Formula & Space group & System & Theory & Remark & Result \\
\hline
HCl on the fluorinated (111) surface of bixbyite Y$_2$O$_3$ carrying 9.3 F atoms per nm² & - & coverage 0.52 per nm², reacted: split into Cl (on Y) and H (on O), 1 Cl-H bond opened & rev-vdW-DF2//r2SCAN+rVV10 & not checked against measurements; one of several forms of this termination; other products may be lower & reactive adsorption energy relative to the gas-phase molecule (negative = exothermic) -1.42 eV \\
intermediate in the aqueous cleavage of the Si-Br bond of SiH3-Br by HF & - & 3 further explicit waters, etchant at 1 mol/L, associative path; at this point: adduct & ωB97M-V/SMD//B3LYP-D4 & - & Wiberg bond index (WBI) for the Si-Br bond to the departing group 0.35; intrinsic atomic orbital (IAO) charge on the Si center 0.96 e; IAO partial charge of the leaving bromine atom -0.76 e; Wiberg bond index of the newly formed Si–F bond 0.46 \\
Rh & Fm-3m & free-standing 1.32 nm thick (111) film, 6 atomic layers, 300 K, current along [1-21] & RPBE on rescaled r2SCAN geometries & not checked against measurements; functionals differ widely on its moments & width-normalised Sharvin conductance G$_{Sh}$/W 30.9 G₀/nm; specific ballistic conductance G$_b$/A 1.79 ×10¹⁵ S/m²; specific ballistic conductance (G/A) divided by its bulk value 0.795; conductivity normalised by its bulk value at the same constant τ 0.631 \\
Si$_3$H$_8$* → SiH$_3$SiHSiH$_3$* + H* on the Si-terminated (10-11) surface of hexagonal MoSi$_2$ & - & - & harmonic transition-state theory on rev-vdW-DF2 & this method missed its lab check on barriers; the saddle is mainly another motion than the bond's breaking & log10 k$_f$(200 °C) in s⁻¹ 10.4; log10 k$_f$(300 °C) in s⁻¹ 10.7; log10 k$_f$(400 °C) in s⁻¹ 10.9; common logarithm of the rate constant of the back reaction in s⁻¹ per site, at 300 °C and unit coverages 1.4; reactive sticking coefficient at 300 °C (log10) -1.3 \\
Zr in place of one Si atom 3.0 Å below the Si-terminated NiSi2(111) surface & - & - & rev-vdW-DF2 & this method missed its lab check on pure metals & E$_f$(Zr_Si) with respect to solid Zr and Si -0.22 eV; segregation energy relative to the equivalent site 4.6 Å below the surface (negative if this site is favored) -0.32 eV \\
Si(100)-(2×1) saturated with coadsorbed NH$_2$ and H (one of each per dimer, NH$_2$ in a same-side arrangement along the row) & - & etch step (*Si)2(*SiH)Si(NH2) + HBr(g) → (*Si)(*SiH)SiBr(NH2) + *SiH (HBr breaking the Si-Si back bond), computational cell spanning 1.18 nm² in the surface plane & r2SCAN+rVV10 & its k-points omit Γ, so the gap may be too wide & highest occupied orbital energy of the initial slab on the absolute vacuum scale -4.53 eV; E$_{LUMO}$ − E$_{vac}$ of the slab before reaction -3.02 eV \\
amorphous Si$_3$N$_4$ film surface with NH$_2$ and NH site densities of 4.3 and 4.3 nm⁻², respectively & - & reaction N-H* + Ru(tmm)(CO)3 → N-Ru(CO)3(tmm·H)* (Ru(tmm)(CO)3 = tricarbonyl(trimethylenemethane)ruthenium) at a full inhibitor layer of butanoic acid (bound by nPrCOOH + NH2* → C4H7O2* + NH3; 4.3 per nm²), less one molecule per cell,, cell footprint 1.16 nm² & HSE06-D3(BJ)//r2SCAN+rVV10 & not checked against measurements; its edge-sharing tetrahedra may be unusually reactive; one patch of a glass that a learned potential made; the slab has a lower form & energy of the adsorbed products relative to the separated reactants 1.54 eV \\
interstitial K solute atom in hydrogenated amorphous silicon carbonitride SiCN:H (21% H) & - & q = +1 e, Fermi level in mid-gap, arithmetic mean over the global-minimum sites of the cells & DD-PBE0 on r2SCAN geometries & not checked against measurements; the glass is a bond-switching model; the guest binds to a flaw of the glass in some cells; the glass settled further in some cells & dissolution energy with respect to a free K atom -1.74 eV \\